First-principles data

| crystal | symmetry | method | density [g/cm³] | energy above competing phases [meV/atom] | cohesive energy [eV/atom] | observed |
|---|---|---|---|---|---|---|
| Ca2CuO3 | Immm | r²SCAN+rVV10 | 4.32 | -6 | 5.32 | density 4.21 g/cm³ (single crystal, X-ray density) |